bare TiN(100), reaction Rh(acac)3 → Rh(acac)2* + acac* (Rh(acac)3 = tris(acetylacetonato)rhodium), 1.78 nm² cell, gas at 10 Pa / transition-state theory on rev-vdW-DF2//r2SCAN+rVV10 (remark: this method missed its lab check on sticking probabilities; a higher saddle may lie on the way; crowded by its periodic images; the adsorbed molecule has a nearly broken bond) / Arrhenius activation energy of the reaction from the adsorbed state at 250 °C: 0.61 eV / decadic logarithm of the rate coefficient in s⁻¹ for reaction out of the adsorbed state at 250 °C: 5.8 / lg(rf / s⁻¹) per site, reverse reaction excluded, T = 250 °C: 4.1
bare Cu(111), reaction CCTBA → Co2(CO)5(C6H10)* + CO* (CCTBA = dicobalt hexacarbonyl tert-butylacetylene) at a full inhibitor layer of aniline (bound by aniline → C6H6N* + ½ H2; 5.4 per nm²), 1.48 nm² cell, gas at 10 Pa / transition-state theory on optB88-vdW//r2SCAN+rVV10 (remark: not checked against measurements; a structure isn't fully relaxed; a surface atom is drawn up, over an unknown barrier; from a constrained structure, not a true saddle; its electronic state is in doubt; with estimated vibrations) / Arrhenius activation energy of the reaction from the adsorbed state at 250 °C: 1.86 eV / decadic logarithm of the rate coefficient in s⁻¹ for reaction out of the adsorbed state at 250 °C: -3.3 / lg(rf / s⁻¹) per site, reverse reaction excluded, T = 250 °C: -10.6
W(110)-(2×1)-O (0.5 ML, threefold hollow sites), reaction Hf(NMe2)4 → C8H23HfN4* + H* (by C-H scission, on the surface's metal atoms; Hf(NMe2)4 = tetrakis(dimethylamido)hafnium) at a full inhibitor layer of butanethiol (bound by BuSH → C4H9S* + ½ H2; 5.3 per nm²), less one molecule per cell,, 1.70 nm² surface unit cell, gas-phase pressure of 10 Pa / transition-state theory on optB88-vdW//r2SCAN+rVV10 (remark: not checked against measurements; the reference layer relaxed to a lower form; with estimated vibrations) / Arrhenius activation energy of the reaction from the adsorbed state at 250 °C: 2.00 eV / decadic logarithm of the rate coefficient in s⁻¹ for reaction out of the adsorbed state at 250 °C: -11.1 / lg of the reactive collision probability at the surface at 250 °C: -23.2
amorphous HfO2 with 6.7 OH per nm², reaction HfCl4 → HfCl3* + Cl* at a full inhibitor layer of benzoic acid (bound by PhCOOH + OH* → C7H5O2* + H2O; 5.0 per nm²), 1.19 nm² cell, gas at 10 Pa / transition-state theory on ωB97M-V//r2SCAN+rVV10 (remark: not checked against measurements; a higher saddle may lie on the way; one patch of a glass that a learned potential made; with estimated vibrations) / Arrhenius activation energy of the reaction from the adsorbed state at 250 °C: 2.15 eV / decadic logarithm of the rate coefficient in s⁻¹ for reaction out of the adsorbed state at 250 °C: -9.7 / lg(k_rev/s⁻¹), T = 250 °C: 9.9 / lg(rf / s⁻¹) per site, reverse reaction excluded, T = 250 °C: -18.4
dried a-SiO2 with strained, exposed Si sites and 1.4 free OH/nm², reaction RuCp2 → Ru(C5H5)* + C5H5* (opening one of the surface's Si-O bonds; RuCp2 = bis(cyclopentadienyl)ruthenium), 1.45 nm² surface unit cell, gas-phase pressure of 10 Pa / transition-state theory on r2SCAN+rVV10 (remark: this method missed its lab check on sticking probabilities; an unconfirmed saddle; one patch of a glass that a learned potential made; the slab has a lower form; with estimated vibrations) / Arrhenius activation energy of the reaction from the adsorbed state at 250 °C: 1.01 eV / log10 of the forward prefactor in s⁻¹ at 250 °C, with the adsorbed state as the initial state: 12.1 / decadic logarithm of the rate coefficient in s⁻¹ for reaction out of the adsorbed state at 250 °C: 2.4 / lg(k_rev/s⁻¹), T = 250 °C: 9.9 / lg(rf / s⁻¹) per site, reverse reaction excluded, T = 250 °C: -2.7
clean Ru(0001), reaction Ru(tmm)(CO)3 → Ru(tmm)(CO)2* + CO* (Ru(tmm)(CO)3 = tricarbonyl(trimethylenemethane)ruthenium) at a full inhibitor layer of 1,2-ethanedithiol (bound by ethanedithiol → C2H5S2* + ½ H2; 3.2 per nm²), 1.57 nm² surface unit cell, gas-phase pressure of 10 Pa / transition-state theory on r2SCAN+rVV10 (remark: not checked against measurements; from a constrained structure, not a true saddle; the inhibitors move aside, over an unknown barrier; the top may be a constrained point on the way into the layer; with estimated vibrations) / Arrhenius activation energy of the reaction from the adsorbed state at 250 °C: 0.15 eV / log10 of the forward prefactor in s⁻¹ at 250 °C, with the adsorbed state as the initial state: 12.8 / decadic logarithm of the rate coefficient in s⁻¹ for reaction out of the adsorbed state at 250 °C: 11.4 / lg(k_rev/s⁻¹), T = 250 °C: 3.5 / lg(rf / s⁻¹) per site, reverse reaction excluded, T = 250 °C: 1.6
β-Si3N4(0001) with 6.0 OH and 6.0 NH per nm², carrying the product of O-H* + Mo(PhEt)2 → O-Mo(PhEt)(PhEt·H)*, reaction Mo(PhEt)(PhEt·H)* + H2 → MoH(PhEt)(PhEt·H)* + H* (with that H on an atom that held the fragment), 1.50 nm² surface unit cell, gas-phase pressure of 10 Pa / transition-state theory on rev-vdW-DF2//r2SCAN+rVV10 (remark: not checked against measurements; a lower path may exist; the reference surface relaxed to a lower form; the slab has a lower form; the surface rearranged as it relaxed) / Arrhenius activation energy of the reaction from the adsorbed state at 250 °C: 0.89 eV / decadic logarithm of the rate coefficient in s⁻¹ for reaction out of the adsorbed state at 250 °C: 2.2 / lg(rf / s⁻¹) per site, reverse reaction excluded, T = 250 °C: -5.5